Simulation summary

| Crystal | Symmetry | System | Theory | Remark | Result | measured |
|---|---|---|---|---|---|---|
| HfTa4C5 | R-3m | +1% biaxial strain in the (0001) plane, other dimensions held | PET-OMAD-S (machine-learned potential) | - | elastic strain energy 4.515 meV/atom; average of the two in-plane principal stresses (tension taken as positive) 6.343 GPa | - |
| Na6LiAgS4 | C2/m | - | DFT-PBEsol | - | heat of formation -0.97 eV per atom | - |
| CoPtPdRu | Pmmm | on the lattice of CoPtPdNi | DFT-PBE | - | total magnetic moment per atom 0.64 μB per atom | - |
| Co3Pd3In2Sb2 | Pmm2 | - | PBE+rVV10L | - | mean density of states in a window of roughly ±0.2 eV centred on EF 0.743 states/eV per atom; near-EF spin polarization -30.24 %; largest on-site spin moment 1.164 μ_B | - |
| Cr4CAsP | P-62m | - | DFT-PBE | - | heat of formation -0.20 eV per atom | - |
| GeSe | - | 2D form, +1.5% biaxial strain in its plane | DFT-PBEsol | - | ionization energy 4.54 eV | - |
| orthorhombic MgGeN2 | Pna21 | - | DFT-PBEsol | - | lowest ω_opt(Γ) (< 0 if imaginary) 159.9 1/cm; average high-frequency dielectric constant 4.993; directionally averaged long-wavelength refractive index 2.235 | - |
| NbV | Cmmm | +2.4% biaxial strain in the (010) plane | MACE-MPA-0 (machine-learned potential) | without LO-TO splitting | highest Γ-point phonon frequency 175 1/cm | - |
| AlSb | - | - | DFT-PBE | doubtful | static dielectric constant κ 13.4 | static permittivity = 11 (zincblende) |
| Zr4CN3 | R-3m | +2.4% biaxial strain in the (0001) plane | DFT-PBEsol | - | average volume per atom 12.4 Å³/atom | - |
| Fe3Pt2Co3 | P-4m2 | - | PET-OMat-S (machine-learned potential) | without LO-TO splitting | highest Γ-point phonon frequency 243 1/cm | - |
| BaCoOSe | Cmcm | -1.2% biaxial strain in the (001) plane | DFT-PBEsol | - | mean density of states in a window of roughly ±0.2 eV centred on EF 0.619 states/eV per atom; near-EF spin polarization -50.70 %; largest on-site spin moment 2.201 μ_B; elastic strain energy 3.079 meV/atom; average of the two in-plane principal stresses (tension taken as positive) -2.003 GPa | - |
| TiSnSe4 | P-3m1 | +1.5% biaxial strain in the (0001) plane, other dimensions held | DFT (LDA) | doubtful | mean density of states in a window of roughly ±0.2 eV centred on EF 0.223 states/eV per atom | - |
| SiGe | P3m1 | - | MACE-MPA-0 (machine-learned potential) | - | heat of formation 0.02 eV per atom | - |
| SrSc2SnO6 | R32 | - | hybrid DFT (HSE06) | - | computed energy band gap 2.82 eV | - |
| Ga5P2As3 | Cm | +4.5% uniaxial strain along [100] | DFT-PBEsol | - | conduction-band effective mass 0.04 m0 | - |
| In3GaN3As | P3m1 | +2% biaxial strain in the (11-20) plane, other dimensions held | DFT-PBE | - | elastic strain energy 8.209 meV/atom; average of the two in-plane principal stresses (tension taken as positive) 3.793 GPa | - |
| half-Heusler HfPtSn | - | - | DFT-PBE | - | static dielectric constant κ 20.7 | - |
| trigonal Se | - | - | PBEsol+D3(BJ) | without LO-TO splitting | highest Γ-point phonon frequency 194 1/cm | highest zone-centre phonon = 29.5 meV (trigonal, A1 mode, Raman) |
| BaTaO3 | Pm-3m | - | DFT-PBE | - | average volume per atom 14.1 Å³/atom | - |
| Si3C5 | P-43m | - | DFT-PBEsol | - | lowest ω_opt(Γ) (< 0 if imaginary) 374.0 1/cm | - |
| AgLiO | P63/mmc | on the lattice of NaLiO | DFT (LDA) | - | mean nearest-neighbour distance 2.078 Å; mean Ag-site bond distance (CN = 12) 2.479 Å | - |
| Sn2SSe | P4/mmm | - | DFT-PBE | - | average volume per atom 26.4 Å³/atom | - |
| MgCdZn4S6 | R3m | +1% biaxial strain in the (11-20) plane | DFT (LDA) | - | average volume per atom 20.2 Å³/atom | - |
| PtPdSe4 | P21/c | +0.8% uniaxial strain along [001] | DFT-PBEsol | doubtful: the gap is so narrow that the bands may be crossed or inverted | computed energy band gap 0.04 eV | - |
| Ag3Pt3Si2 | Pmmm | - | DFT (LDA) | - | average volume per atom 14.8 Å³/atom | - |
| Ti3Ta5C4 | P3m1 | - | DFT-PBE | - | average volume per atom 13.5 Å³/atom | - |
| Ru2CuNi | Pmmm | +3% biaxial strain in the (001) plane | DFT-PBEsol | - | longest Cu bond length in the first coordination shell 2.641 Å; out-of-plane strain normal to (001) -3.398 % | - |
| VWC | P3m1 | on the lattice of TaWC | DFT-PBEsol | - | mean density of states in a window of roughly ±0.2 eV centred on EF 0.517 states/eV per atom; ⟨vF⟩ 4.272 10⁵ m/s | - |
| Fe2Ni4GeSi | P4/mmm | +1% biaxial strain in the (001) plane | DFT (LDA) | - | total magnetic moment per atom 0.64 μB per atom | - |
| FeCoNi | P3m1 | +3.6% shear strain between [0001] and [1-100] | RPBE | - | mean density of states in a window of roughly ±0.2 eV centred on EF 1.180 states/eV per atom; ⟨vF⟩ 2.513 10⁵ m/s; near-EF spin polarization -72.63 %; largest on-site spin moment 2.570 μ_B | - |
| GaAl2PAs2 | P3m1 | -1% biaxial strain in the (0001) plane | DFT-PBEsol | without LO-TO splitting | highest Γ-point phonon frequency 420 1/cm | - |